With r²SCAN, we obtain for tetragonal Cu₃SiSe₄ [I-42m] a spectral width of the indefinite-permittivity range of 0.00 eV and an interband ε_2 averaged over 800–2500 nm of 5.3.

With r²SCAN, we obtain for cubic La₆Sn₂CO [Fm-3m] a Drude plasma energy ħΩ_p of 3.37 eV, a root-mean-square Fermi velocity of 4.47 ×10⁵ m/s and a ρλ of 20.1 ×10⁻¹⁶ Ω m².

With r²SCAN, we obtain for monoclinic CaLa₂RhO₆ [P2₁/c] a mean atomic volume of 13.7 Å³/atom.

With r²SCAN, we obtain for monoclinic RbBe₂P₃O₁₀ [C2/c] an energy above hull (E_hull) of 0.0 meV/atom, a crystal binding energy relative to isolated atoms of 5.55 eV atom⁻¹ and a volumetric mass density of 2.80 g/cm³.

Calculations on orthorhombic La₆Fe [Pnma] with r²SCAN yield a net magnetization of 0.27 μB/atom.

With r²SCAN, we obtain for cubic LaAgZnAl [F-43m] a calculated bandgap of 0.00 eV.

Calculations on tetragonal Ti₂TaNi₂Al₅ [P4/mbm] with r²SCAN yield a reflectivity at 450 nm of 43 %, a reflectivity at 550 nm of 53 %, a reflectivity at 633 nm of 57 % and a reflectivity at 650 nm of 58 %.

Calculations on orthorhombic Nb₁₂CuAl₃ [Pmmm] with r²SCAN yield a reflectivity at 450 nm of 57 %, a reflectivity at 550 nm of 60 %, a reflectivity at 633 nm of 63 % and a reflectivity at 650 nm of 63 %.

With r²SCAN, we obtain for orthorhombic V₄MoCr₃ [Pmmm] a volume-normalized absorption cross section of a small nanosphere in water (400–700 nm) of 8.1 μm²/μm³ and a volume-normalized absorption cross section of a small nanosphere in water (700–1350 nm) of 5.4 μm²/μm³.

Calculations on tetragonal SrCoB [P4/nmm] with r²SCAN+rVV10 yield a 11 component of the elastic stiffness tensor in Voigt notation of 188 GPa, a 12 component of the elastic stiffness tensor in Voigt notation of 27.6 GPa, a 13 component of the elastic stiffness tensor in Voigt notation of 16.2 GPa, a 33 component of the elastic stiffness tensor in Voigt notation of 78.7 GPa, a 44 component of the elastic stiffness tensor in Voigt notation of 8.8 GPa and a 66 component of the elastic stiffness tensor in Voigt notation of 73.4 GPa.

Calculations on needle-like SrHfSe3 [Pnma] with r²SCAN+rVV10 yield an electron effective mass of 0.42 m0.

With r²SCAN+rVV10, we obtain for tetragonal ordered CsSr₀.₅Ca₀.₅As [P-4m2] an electric field gradient V_zz at Cs of -3.02 ×10²¹ V/m², a cesium electric field gradient (EFG) asymmetry parameter of 0.10, an absolute value of eQV_zz/h at the cesium nucleus of 0.251 MHz, a max. NQR freq. (Cs) of 0.054 MHz, an electric field gradient V_zz at Sr of 4.67 ×10²¹ V/m² and a strontium electric field gradient (EFG) asymmetry parameter of 0.00.

Calculations on Rb4P2Se9 [C2/c] with HSE06 yield a calculated bandgap of 2.38 eV.

Calculations on orthorhombic CaZnIn [Pnma] with r²SCAN yield an incompressibility of 49 GPa.

Calculations on orthorhombic Y₂AuN [Cmcm] with r²SCAN yield a shear modulus of 41.6 GPa, a Young's modulus E of 111 GPa, a Poisson's ratio σ of 0.33, a volumetric mass density of 8.50 g/cm³, a bulk modulus B of 110 GPa and a universal anisotropy index A^U of 1.9.

With r²SCAN+rVV10, we obtain for triclinic BaAg₂SnTeS₃ [P1] a K/G of 2.28, a v_l of 3.06 km s⁻¹, a S-wave velocity V_S of 1.61 km s⁻¹, an average sound velocity of 1.80 km s⁻¹, a Debye temperature of 179 K and a glass limit of κ_lat of 0.39 W m-1 K-1.